First-principles data

We ran linear response in PBEsol on ScIrC in P213 and found that its total EPC strength is 0.58.